| formula | system | theory | min. Mn-C distance (centre to ligand) [Å] | longest centre–ligand distance r_max(Mn–C) [Å] | Mn–P interatomic distance [Å] | C–Mn–C valence angle [°] | C–Mn–Cg angle (Cg = Cp ring centroid) [°] | angle C-Mn-P [°] |
|---|---|---|---|---|---|---|---|---|
| gaseous MnCp(CO)2(PF3)⁻ | doublet, anion of: dicarbonyl(cyclopentadienyl)(trifluorophosphine)manganese | ωB97X-D3(BJ) | 1.779 | 2.428 | 2.113 | 91 | 125 | 94 |